Ho2SbO2 (space group I4/mmm), (100) surface, 3.8 Å film; HSE; maximum local spin moment 3.960 μB